First-principles data

Compound & System & Method & Remark & Mean ICOHP of the intact back bonds to Si, Ti before the modification (surface Si bonded to 1 S of the added atoms) [eV] & Mean ICOHP of the intact back bonds to Si, Ti after the modification (surface Si bonded to 1 S of the added atoms) [eV] \\
\hline
a rearranged form of bare C54-TiSi2(001), after adsorbing 0.6 S per nm² & 1.57 nm² cell & r2SCAN+rVV10 & a rebuilt layer, which a real surface needn't reach; from a provisional projection & -2.62 & -2.47 \\